## aminated monoclinic HfO2(001), with 3.8 bridging NH2 and 3.8 bridging OH per nm², then modified (added HF: 5.7 per nm²), recoil ejection of NH3 from the surface, kick along the outward normal to the group NH3 as a whole, which has no covalent bonds to the surface and whose N lies 0.73 Å below the highest atom, 1.06 nm² cell at 0 K, one trajectory after a recoil of 0.6074 eV
r²SCAN molecular dynamics results
pull-back force on NH3 at 20.8 fs: 0.36 eV/Å
pull-back force on NH3 at 44.8 fs: 0.32 eV/Å
pull-back force on NH3 at 74.8 fs: 0.15 eV/Å
pull-back force on NH3 at 113.8 fs: 0.11 eV/Å